diamond cubic Si, carbon–antimony complex (C_{i}–Sb_{Si}), charge 0, spin 1/2, about Cs symmetry, nucleus: Si with 1 C at 1.77 Å, 2 Si at 2.31 Å and 1 Sb at 2.67 Å, 2.74 Å from the atom with the most spin by DD-PBE0 on HSE06 geometries → Voronoi spin population of the atom 0.019 electrons
monoclinic HfO2 (P21/c, monoclinic), interstitial tungsten (W_{i}), charge -1, spin 1/2, about C1 symmetry, nucleus: Hf with 7 O at 2.07 to 2.24 Å, 2.88 Å from the atom with the most spin by PBEsol on HSE06 geometries → Voronoi spin population of the atom 0.032 electrons
4H-SiC, substitutional fluorine on the carbon site (FC), 4H polytype, charge +2, spin 1/2, on the quasi-cubic site of C, about Cs symmetry, nucleus: Si with 4 C at 1.88 to 1.92 Å, 2.9 Å from the atom with the most spin, mean of 2 alike by PBEsol on HSE06 geometries (remark: this charge is never the stable one) → Voronoi spin population of the atom 0.011 electrons
alpha-quartz SiO2 (P3221), B on Si's site, charge 0, spin 1/2, about C1 symmetry, nucleus: Si with 4 O at 1.61 to 1.62 Å, 4.18 Å from the atom with the most spin by DD-PBE0 on HSE06 geometries → Voronoi spin population of the atom 0.000 electrons
β-Si3N4 (P63/m, hexagonal), substitutional chromium on the silicon site (CrSi), charge -2, spin 2, about Cs symmetry, nucleus: Cr with 4 N at 1.94 to 2.00 Å, part of the defect and with the most spin by DD-PBE0 on HSE06 geometries → Voronoi spin population of the atom 3.495 electrons
zinc-blende Si0.5Ge0.5 (F-43m, cubic), germanium interstitial (Ge_{i}), an ordered alloy, charge +1, spin 1/2, about Cs symmetry, nucleus: Si with 4 Ge at 2.42 to 2.44 Å, 2.84 Å from the atom with the most spin by DD-PBE0 on HSE06 geometries (remark: this charge is never the stable one) → Voronoi spin population of the atom 0.010 electrons